At the one-shot HSE06 on r2SCAN+rVV10 orbitals and geometries level, bulk brookite (Pbca) TiO2 (remark: not checked against measurements; these methods wrongly put other TiO2 phases below rutile) shows an energy relative to bulk rutile (P42/mnm) of -42.7 meV per cation.